Calculated properties

According to DD-PBE0 on HSE06 geometries, the Ru interstitial ($\mathrm{Ru_{i}}$) in silicon (Si) (charge: +1 e, spin state: S = 1/2, approximate point group: -42m (D$_{2d}$)) has a spin population summed over all Ru atoms of 0.48 electrons and a spin population summed over all Si atoms of 0.52 electrons.